Calculated properties

| compound | system | functional | conduction band minimum below the vacuum level [eV] |
|---|---|---|---|
| BiSbS3 | ultrathin sheet | revPBE+D3(BJ) | 4.83 |